First-principles data

[transition-state theory on rev-vdW-DF2//r2SCAN+rVV10 (no better than guessing on published processes)] clean Mo(110) vs. a-Si3N4, σ(NH2) = 4.3 nm⁻², σ(NH) = 4.3 nm⁻², initial uptake of Mo(CO)6 after the inhibitor bis(dimethylamino)dimethylsilane (100 Pa; a full layer wherever it stays), 10 Pa precursor partial pressure (remark: this method missed its lab check on sticking probabilities; first steps on ideal surfaces, not a film's selectivity; one patch of a glass that a learned potential made; the slab has a lower form; this approach missed its lab check on selectivity; uptake on Mo(110) is rough): log10 of the ratio of the uptake rate on Mo(110) to that on Si3N4 at 150 °C = 0.9, log10 of the ratio of the uptake rate on Mo(110) to that on Si3N4 at 250 °C = 0.5, log10 of the ratio of the uptake rate on Mo(110) to that on Si3N4 at 350 °C = 0.2